{"formula": "KV6O11", "sg": "P2_1, no. 4", "xc": "r2SCAN+U", "elastic constant C46 [GPa]": -0.4}
{"formula": "copper(II) hexafluorosilicate (CuSiF6)", "sg": "P-1, no. 2", "xc": "r2SCAN", "elastic constant C44 [GPa]": 44.7, "elastic constant C55 [GPa]": 39.5, "elastic constant C66 [GPa]": 32.4, "elastic constant C14 [GPa]": 18.6, "elastic constant C15 [GPa]": -5.8, "elastic constant C16 [GPa]": 6.6}
{"formula": "Sc4Hf3TaN8", "sg": "R-3m, no. 166", "xc": "r2SCAN", "elastic constant C11 [GPa]": 498, "elastic constant C12 [GPa]": 122, "elastic constant C13 [GPa]": 137, "elastic constant C33 [GPa]": 480, "elastic constant C44 [GPa]": 193, "elastic constant C14 [GPa]": -16.9}
{"formula": "ScZn11Al", "sg": "C2/m, no. 12", "xc": "r2SCAN", "elastic constant C11 [GPa]": 143, "elastic constant C12 [GPa]": 59.5, "elastic constant C13 [GPa]": 64.3, "elastic constant C22 [GPa]": 169, "elastic constant C23 [GPa]": 69.4, "elastic constant C33 [GPa]": 168}
{"formula": "C20H12Cd3N14S6", "sg": "P-1", "xc": "r2SCAN+rVV10", "elastic constant C45 [GPa]": -2.8, "elastic constant C46 [GPa]": 1.9, "elastic constant C56 [GPa]": -1.7}
{"formula": "triuranium octoxide (U3O8)", "sg": "Cmmm, no. 65", "xc": "r2SCAN+U", "elastic constant C44 [GPa]": 34.1, "elastic constant C55 [GPa]": 24.8, "elastic constant C66 [GPa]": 35.2}
{"formula": "Hf2Pd3Zn2", "sg": "C2/m", "xc": "r2SCAN", "elastic constant C11 [GPa]": 214, "elastic constant C12 [GPa]": 116, "elastic constant C13 [GPa]": 83.6, "elastic constant C22 [GPa]": 250, "elastic constant C23 [GPa]": 72.4, "elastic constant C33 [GPa]": 205}
{"formula": "PdSnS3", "sg": "C2/m, no. 12", "xc": "r2SCAN+rVV10", "elastic constant C11 [GPa]": 33.1, "elastic constant C12 [GPa]": 11.0, "elastic constant C13 [GPa]": 13.3, "elastic constant C22 [GPa]": 144, "elastic constant C23 [GPa]": 21.8, "elastic constant C33 [GPa]": 39.6}
{"formula": "Ag3Zn3Al2", "sg": "C2/m, no. 12", "xc": "r2SCAN", "elastic constant C11 [GPa]": 159, "elastic constant C12 [GPa]": 99.0, "elastic constant C13 [GPa]": 44.1, "elastic constant C22 [GPa]": 127, "elastic constant C23 [GPa]": 79.4, "elastic constant C33 [GPa]": 138}
{"formula": "Pr2CoPtO6", "sg": "P2_1/c, no. 14", "xc": "r2SCAN+U", "elastic constant C46 [GPa]": -6.6}
{"formula": "manganese orthogermanate (Mn2GeO4)", "sg": "Imma, no. 74", "xc": "r2SCAN+U", "elastic constant C11 [GPa]": 269, "elastic constant C12 [GPa]": 107, "elastic constant C13 [GPa]": 114, "elastic constant C22 [GPa]": 263, "elastic constant C23 [GPa]": 114, "elastic constant C33 [GPa]": 220}
{"formula": "Mg2Cd3TeS4", "sg": "I-4m2, no. 119", "xc": "r2SCAN+rVV10", "elastic constant C11 [GPa]": 87.9, "elastic constant C12 [GPa]": 37.3, "elastic constant C13 [GPa]": 50.5, "elastic constant C33 [GPa]": 61.3, "elastic constant C44 [GPa]": 22.3, "elastic constant C66 [GPa]": 11.8}
{"formula": "Co3Ni", "sg": "P-6m2", "xc": "r2SCAN", "elastic constant C11 [GPa]": 392, "elastic constant C12 [GPa]": 172, "elastic constant C13 [GPa]": 124, "elastic constant C33 [GPa]": 411, "elastic constant C44 [GPa]": 93.5}
{"formula": "ScNiPd", "sg": "C2/m, no. 12", "xc": "r2SCAN", "elastic constant C11 [GPa]": 202, "elastic constant C12 [GPa]": 134, "elastic constant C13 [GPa]": 89.1, "elastic constant C22 [GPa]": 196, "elastic constant C23 [GPa]": 96.8, "elastic constant C33 [GPa]": 243}
{"formula": "NiRh6Ga", "sg": "C2/m, no. 12", "xc": "r2SCAN", "elastic constant C11 [GPa]": 401, "elastic constant C12 [GPa]": 196, "elastic constant C13 [GPa]": 150, "elastic constant C22 [GPa]": 349, "elastic constant C23 [GPa]": 199, "elastic constant C33 [GPa]": 392}
{"formula": "YPtZn11", "sg": "C2/m, no. 12", "xc": "r2SCAN", "elastic constant C46 [GPa]": 3.3}
{"formula": "Rh2PdSn4", "sg": "R-3m, no. 166", "xc": "r2SCAN", "elastic constant C11 [GPa]": 160, "elastic constant C12 [GPa]": 112, "elastic constant C13 [GPa]": 90.6, "elastic constant C33 [GPa]": 194, "elastic constant C44 [GPa]": 63.8, "elastic constant C14 [GPa]": 2.1}
{"formula": "C22H42Si2", "sg": "P-1, no. 2", "xc": "r2SCAN+rVV10", "elastic constant C44 [GPa]": 10.6, "elastic constant C55 [GPa]": 9.4, "elastic constant C66 [GPa]": 5.8, "elastic constant C14 [GPa]": -4.8, "elastic constant C15 [GPa]": -3.0, "elastic constant C16 [GPa]": 2.0}
{"formula": "Pd4AuBi", "sg": "C2/m", "xc": "r2SCAN", "elastic constant C46 [GPa]": -14.2}
{"formula": "CoPdZn6", "sg": "P4/mmm, no. 123", "xc": "r2SCAN", "elastic constant C11 [GPa]": 173, "elastic constant C12 [GPa]": 83.0, "elastic constant C13 [GPa]": 119, "elastic constant C33 [GPa]": 151, "elastic constant C44 [GPa]": 83.7, "elastic constant C66 [GPa]": 57.4}
{"formula": "Th(C2O4)2·4H2O", "sg": "C2/c", "xc": "r2SCAN+rVV10", "elastic constant C11 [GPa]": 74.1, "elastic constant C12 [GPa]": 21.1, "elastic constant C13 [GPa]": 43.9, "elastic constant C22 [GPa]": 35.1, "elastic constant C23 [GPa]": 23.0, "elastic constant C33 [GPa]": 66.8}
{"formula": "CsPH2", "sg": "Imm2, no. 44", "xc": "r2SCAN+rVV10", "remark": "elastically unstable", "elastic constant C44 [GPa]": -1.1, "elastic constant C55 [GPa]": 0.8, "elastic constant C66 [GPa]": 12.7}
{"formula": "YAg6F12", "sg": "R-3", "xc": "r2SCAN", "elastic constant C11 [GPa]": 70.0, "elastic constant C12 [GPa]": 47.2, "elastic constant C13 [GPa]": 59.0, "elastic constant C33 [GPa]": 97.8, "elastic constant C44 [GPa]": 14.8, "elastic constant C14 [GPa]": -0.7}
{"formula": "lead pyrovanadate (Pb2V2O7)", "sg": "P2_1/c, no. 14", "xc": "r2SCAN", "elastic constant C44 [GPa]": 16.2, "elastic constant C55 [GPa]": 16.9, "elastic constant C66 [GPa]": 13.1, "elastic constant C15 [GPa]": -3.5, "elastic constant C25 [GPa]": 5.4, "elastic constant C35 [GPa]": 14.3}